## PdAu4In(100) slab in C2/m, No. 12, film 8.7 angstroms in thickness
GGA-PBEsol results
work function: 5.09 eV

## Co2NiCu3(11-20) slab in P3m1, No. 156, film 6.2 angstroms in thickness
vdW-DF-cx results
work function: 4.41 eV